Simulation summary

Within r²SCAN, V2Cr8Fe (#12) is found to have a mean net atomic charge of V from Bader analysis of 0.41 e, a mean net atomic charge of Cr from Bader analysis of -0.04 e and a mean net atomic charge of Fe from Bader analysis of -0.51 e.